[WC] Pt₆GaPb (space group P4/mmm), (100)-plane biaxial strain: +1%: density of states within about 0.2 eV of the Fermi level = 0.512 states/eV per atom
[PBEsol] TaNb2VC3 (space group R3m): density of states within about 0.2 eV of the Fermi level = 0.470 states/eV per atom
[PBE] NiAl₂In (space group P2/m), +2.4% biaxial (001) strain at constant perpendicular cell length (remark: doubtful): density of states within about 0.2 eV of the Fermi level = 0.315 states/eV per atom, energy relative to the unstrained cell = 9.390 meV/atom
[r2SCAN] SiC (space group I4̄m2), (001)-plane biaxial strain: -2%: density of states within about 0.2 eV of the Fermi level = 0.175 states/eV per atom, mean in-plane stress, positive in tension = -5.018 GPa
[PBEsol] fcc Cu: density of states within about 0.2 eV of the Fermi level = 0.287 states/eV per atom, mean Fermi velocity = 11.28 10⁵ m/s, shear modulus (Hill average) = 65.81 GPa, Young's modulus (Hill average) = 175.7 GPa, elastic constant C11 = 221.3 GPa, elastic constant C12 = 155.5 GPa; vs measured: shear modulus = 48 GPa (polycrystal, 293 K), Young's modulus = 130 GPa (fcc), C11 = 168.3 GPa (fcc), C12 = 121.4 GPa (fcc)
[PBEsol] body-centered cubic Ta, at p = 4 GPa: density of states within about 0.2 eV of the Fermi level = 1.279 states/eV per atom, mean Fermi velocity = 6.265 10⁵ m/s, melting point = 3335 K; vs measured: Ta (cubic, Im-3m) at ambient pressure: melting point = 2996 °C
[PBEsol] Ba₂RuSnO₆ (space group P4/mmm), (001)-plane biaxial strain: -1%: density of states within about 0.2 eV of the Fermi level = 0.407 states/eV per atom, energy relative to the unstrained cell = 3.106 meV/atom, mean in-plane stress, positive in tension = -3.867 GPa
[PBE] CoSi (space group F4̄3m): density of states within about 0.2 eV of the Fermi level = 0.515 states/eV per atom, mean Fermi velocity = 5.639 10⁵ m/s, energy relative to the P213 structure = 979.1 meV/atom